* cesium lithium yttrium fluoride (Cs2LiYF6) in #225: the Bethe-Salpeter equation (on r²SCAN's bands) BSE-calculated electron–hole binding energy of the lowest-lying spin-singlet exciton 2.471 eV, energy separation from S_1 to the first bright excitonic state 197 meV, total oscillator strength density of the lowest-lying bright exciton 0.90 per nm³, f_osc (first bright exciton, optimal polarization) 0.9 per nm³, singlet–triplet exchange splitting of the lowest exciton 303.8 meV
* Na2Ta3Se9 in Imm2: DFT-r2SCAN net spin moment 0.00 Bohr magnetons per atom
* intermetallic ThMgSn in #139: DFT-r2SCAN incompressibility 72 GPa
* CuGa2I7 in P1: r²SCAN+rVV10 net spin moment 0.00 Bohr magnetons per atom
* LiMn2SbO6 in R3, double counting: following, kelvin: 600: PBEsol+DMFT at 600 K, paramagnetic DMFT-calculated electronic gap of the paramagnet 3.0 eV, maximum persistent local magnetic moment along one axis in the paramagnetic state (DMFT) 4.8 Bohr magnetons, maximum DMFT instantaneous local moment √⟨m_z²⟩ 4.82 Bohr magnetons
* La2(CN2)3 in #12: r²SCAN+rVV10 net spin moment 0.00 Bohr magnetons per atom
* Rb3YCl6 in R-3c: DFT-HSE06 (remark: without LO-TO splitting) ω_max(Γ) 260 1/cm
* CsS in Immm: DFT-HSE06 calculated bandgap energy 2.70 eV